We ran r2SCAN+rVV10 on a slab model of the monoclinic ZrO2 (001) surface (P21/c, free-standing, 6 cation layers) (clean film held at -3% biaxial lattice strain) (remark: the same calculation in HSE06 missed its lab check; the k-mesh can miss a band edge) and found that its average bulk-referenced IP of the two surfaces is 7.95 eV.
We ran HSE06 on r2SCAN+rVV10 geometries on a free-standing (011) film of 6 cation layers cut from polar orthorhombic (Pca21) Hf0.5Zr0.5O2 (polar axis c, Hf and Zr in alternate planes, 1×2 cell, with 1 × (O²⁻ added on the positive face and O²⁻ taken off on the negative face) per 75 Å² cell) (remark: not checked against measurements; the k-mesh can miss a band edge) and found that its ionisation potential at the positive polar surface is 6.88 eV, its ionisation energy at the polarisation's negative face is 6.57 eV, its E_ea (positively polarised face) is 1.95 eV, its χ (P⁻ surface) is 1.64 eV and its computed E_gap (counting any surface states) is 4.93 eV.
When an unsupported 8-cation-layer (101) slab cleaved from ferroelectric o-HfO2 (Pca21) (bulk P along [001], HF surface density of 1 per 36 Å² on each of the two faces) is calculated with r2SCAN+rVV10 (remark: not checked against measurements; sensitive to the arrangement of H; the k-mesh can miss a band edge), the ionisation potential at the positive polar surface is 5.59 eV, the ionisation energy at the polarisation's negative face is 8.20 eV, the E_ea (positively polarised face) is 2.24 eV, the χ (P⁻ surface) is 4.85 eV and the computed E_gap (counting any surface states) is 3.35 eV.